DFT results

tetragonal P42/nmc HfO$_2$ co-doped with Al on 6.25% of cation sites and H on 3.12% of anion sites, stress-free, Hf$_{30}$Al$_2$O$_{62}$H$_2$ SQS supercell, one configuration | HSE06 on r²SCAN+rVV10 geometries (remark: not checked against measurements) | computed band gap (counting any defect levels) 6.15 eV